DFT results

With PBE0, we obtain for Li$_{2}$CdCl$_{2}$Br$_{2}$ (Cmmm) a calculated E$_{g}$ (direct) of 5.185 eV. Calculations on K$_{2}$ThGeSeS$_{3}$ (Pm) with DD-r2SCANH+SOC yield a calculated E$_{g}$ (direct) of 3.160 eV. Calculations on BaCdIn3 (I-4m2) (+1% uniaxial strain along [100]) with r²SCAN yield a N(E) within ~0.2 eV of E$_{F}$ of 0.327 states/eV per atom, an E(ε) − E(0) of 0.617 meV/atom and a tension-positive uniaxial stress of 0.494 GPa. Calculations on monoclinic Cd4Mg2SSe4Te (C2/m) with mBEEF yield a formation energy of -0.72 eV per atom. With optB86b-vdW, we obtain for TiRuAl (P$\bar{6}$2m) a N(E) within ~0.2 eV of E$_{F}$ of 0.929 states/eV per atom. Calculations on In$_{4}$N$_{2}$PAs (I$\bar{4}$) (biaxially strained by -1.5% in the (001) plane) with r2SCAN+rVV10 yield an E(ε) − E(0) of 3.158 meV/atom and a ⟨σ$_{∥}$⟩ (tension positive) of -1.639 GPa. Calculations on SrCaIn4O8 (F-43m) with r²SCAN yield an average volume per atom of 14.7 Å³ per atom. Calculations on SmTlSe$_{2}$ (R$\bar{3}$m) with r²SCAN yield an average volume per atom of 30.4 Å³ per atom. With r2SCAN+D3(BJ), we obtain for In$_{4}$S$_{4}$TeSe (Imm2) a conduction-band effective mass of 0.26 mₑ. With r2SCAN+rVV10, we obtain for LiSc$_{2}$NbO$_{6}$ (R3) (remark: doubtful: it includes the strain energy of another functional's geometry) a formation energy of -3.38 eV per atom. With HSE, we obtain for BaIrRh (Imma) a θ$_{D}$^el of 239.0 K. Calculations on MgCd2Sb2 (P-3m1) with MACE-MPA-0 (machine-learned potential) yield an average volume per atom of 27.6 Å³ per atom. With GGA-PBEsol, we obtain for Hf3TiCN3 (Pmmm) a N(E) within ~0.2 eV of E$_{F}$ of 0.357 states/eV per atom, an isotropic shear modulus μ (Hill approximation) of 184.7 GPa, an E$_{Hill}$ of 452.0 GPa, a Poisson's ratio (Voigt–Reuss–Hill average) of 0.223, a polycrystalline longitudinal elastic wave velocity v$_{l}$ of 6.617 km/s and a transverse acoustic velocity v$_{T}$ in polycrystalline form of 3.949 km/s. With HISS, we obtain for MgYSn$_{2}$ (P4/mmm) a calculated bandgap energy of 0.00 eV. Calculations on RbPbTlBr$_{6}$ (P312) with GGA-PBEsol yield an ε$_{∞}$ (isotropic average) of 3.705 and a polarization-averaged long-wavelength refractive index of 1.925. Calculations on CdS (R3m) with HSE yield a min. optical phonon freq. at Γ (imag. as negative) of 31.45 cm⁻¹. Calculations on AuCuGa$_{2}$Se$_{4}$ (I$\bar{4}$2m) with HISS yield a m$_{h}$* (harmonic average over directions) of 0.237 mₑ. With r2SCAN+rVV10, we obtain for InGa$_{3}$P$_{2}$Sb$_{2}$ (P$\bar{4}$m2) a calculated bandgap energy of 0.32 eV. With SG4, we obtain for Ca6Si2O (Fm-3m) an average volume per atom of 23.7 Å³ per atom. Calculations on LaSeO$_{3}$F (P$\bar{1}$) (-4.5% [001] uniaxial strain, lateral dimensions fixed) with r2SCAN+D4 yield an ε$_{∞}$ (isotropic average) of 2.845 and a polarization-averaged long-wavelength refractive index of 1.687. With optB88-vdW, we obtain for ordered Hf$_{0.5}$Zr$_{0.5}$B$_{2}$ (Pmmm) (remark: doubtful: it includes the strain energy of another functional's geometry) a formation energy of -1.02 eV per atom. With LAK, we obtain for PdAu$_{2}$Zn$_{2}$ (R$\bar{3}$m) (remark: doubtful: it includes the strain energy of another functional's geometry) a formation energy of -0.25 eV per atom. Calculations on Mg2ZnCdPt2O8 (Imm2) (-0.5% uniaxial strain along [010]) with MACE-MPA-0+D3(BJ) (machine-learned potential) yield an E(ε) − E(0) of 0.160 meV/atom and a tension-positive uniaxial stress of -0.870 GPa. Calculations on Ta4WRu (P4/mmm) with LDA (VWN) yield a N(E) within ~0.4 eV of E$_{F}$ of 0.590 states/eV per atom.